DFT results

Within optB88-vdW on rev-vdW-DF2 geometries, an ordered monolayer of the carboxylic acid C7H5F9O2 (R-COOH → RCOO* + ½ H2, R = 1H,1H,2H,2H-perfluorohexyl) on clean NiAl(110) surface (2.47 molecules per nm², 2 per cell) (remark: not checked against measurements; noisy by about 0.05 eV) is found to have a substrate work function before coating of 4.88 eV. Within optB88-vdW on rev-vdW-DF2 geometries, an ordered monolayer of the phosphonic acid C6H7O3P (R-PO(OH)2 → RPO3H* + ½ H2, R = phenyl) on bare θ-TaN(0001), ending in Ta (4.48 molecules per nm², 2 per cell) (remark: not checked against measurements; noisy by about 0.05 eV) is found to have a substrate work function before coating of 5.26 eV. Within BEEF-vdW on rev-vdW-DF2 geometries, an ordered monolayer of the phosphonic acid C6H7O3P (R-PO(OH)2 → RPO3* + H2, R = phenyl) on adsorbate-free Al(111) surface (4.15 molecules per nm², 2 per cell) (remark: not checked against measurements) is found to have a substrate work function before coating of 4.27 eV. Within optB88-vdW on rev-vdW-DF2 geometries, an ordered monolayer of the sulfonic acid C10H5F17O3S (R-SO3H → RSO3* + ½ H2, R = 1H,1H,2H,2H-perfluorodecyl) on adsorbate-free Co(0001) surface (2.72 molecules per nm², 1 per cell) (remark: not checked against measurements; noisy by about 0.05 eV) is found to have a substrate work function before coating of 5.23 eV. An ordered monolayer of the alkyne C10H18 (R-C≡CH → RCC* + ½ H2, R = octyl) on bare Ir(111) (5.24 molecules per nm², 1 per cell) was studied in rev-vdW-DF2 (remark: not checked against measurements), where its substrate work function before coating equals 5.79 eV. Within r2SCAN+rVV10 on rev-vdW-DF2 geometries, an ordered monolayer of the carboxylic acid C5H10O2 (R-COOH → RCOO* + ½ H2, R = butyl) on bare WC(0001), ending in W (5.47 molecules per nm², 2 per cell) (remark: not checked against measurements) is found to have a substrate work function before coating of 5.15 eV. An ordered monolayer of the thiol C11H22S (R-SH → RS* + ½ H2, R = undec-10-enyl) on adsorbate-free Ag(111) surface (5.56 molecules per nm², 2 per cell) was studied in rev-vdW-DF2 (remark: not checked against measurements), where its substrate work function before coating equals 4.77 eV. An ordered monolayer of the amine C4H11N (R-NH2 → RNH2*, R = butyl) on bare β-Mo2N(001) (5.54 molecules per nm², 1 per cell) was studied in r2SCAN+rVV10 on rev-vdW-DF2 geometries (remark: not checked against measurements; r2SCAN+rVV10's magnetism here may be an artefact), where its substrate work function before coating equals 3.81 eV. An ordered monolayer of the carboxylic acid C12H22O2 (R-COOH → RCOO* + ½ H2, R = undec-10-enyl) on adsorbate-free W(110) surface (4.72 molecules per nm², 1 per cell) was studied in optB88-vdW on rev-vdW-DF2 geometries (remark: not checked against measurements; noisy by about 0.05 eV), where its substrate work function before coating equals 5.07 eV. An ordered monolayer of the alcohol C8H18O (R-OH → RO* + ½ H2, R = octyl) on adsorbate-free Pt(111) surface (4.28 molecules per nm², 2 per cell) was studied in optB88-vdW on rev-vdW-DF2 geometries (remark: not checked against measurements; noisy by about 0.05 eV), where its substrate work function before coating equals 5.99 eV.